Computed values

1. InScN2 (P-4m2), on the lattice of InGaN2: DFT (LDA) static permittivity 10.8
2. trigonal Lu2InN3 (P-3m1): DFT-PBEsol static permittivity 42.7